Simulation summary

## Ca2DyO3 (P-3m1)
MACE-MPA-0 (machine-learned potential) results
V/N: 15 A^3/atom

## ZnIn2Se4 (P-42m)
HISS results
bulk modulus B_0: 41 GPa

## Mg2HfZr3In6 (I4mm), at 3 gigapascals
r²SCAN+SOC results
electronic density of states near the Fermi level (within about 0.4 eV): 0.476 states/eV per atom

## TiMo2 (Fd-3m)
EAM (force field) results
bulk modulus B_0: 161 GPa

## Y4Si3Ge5 (C2)
DFT (r2SCAN) results
calculated bandgap: 0.0 eV

## ScPd2Zn2 (P-3m1)
hybrid DFT (HSE06) results
remark: without LO-TO splitting
highest phonon wavenumber at q = 0 (without LO–TO splitting): 228 cm^-1

## ordered W0.4Mo0.6 (I4/mmm)
PBEsol+DMFT results
largest paramagnetic-state d-shell local moment at long times: 0.029 μB
max. d-shell μ_inst: 1.731 μB
quasiparticle mass renormalisation: 1.058

## LaPt3Cu2 (P6/mmm)
DFT (r2SCAN) results
V/N: 17 A^3/atom

## BaMgGa3 (F222)
HSEsol results
V/N: 23 A^3/atom

## CdCu2O3 (Pmmn)
SCAN results
calculated bandgap: 0.0 eV

## CdHg2ZnTe4 (P-4m2), (110)-plane biaxial strain: -1%
hybrid DFT (HSE06) results
V/N: 33 A^3/atom

## Hg5S4Se (R3m)
DFT-LDA results
calculated bandgap: 0.0 eV